Simulation summary

| crystal | space group | case | functional | substitution energy E_sub [eV] |
|---|---|---|---|---|
| 15R-ZnS | R3m | Bi substituting for S (site 4 of 5), 1 in 20 | PBE | 3.55 |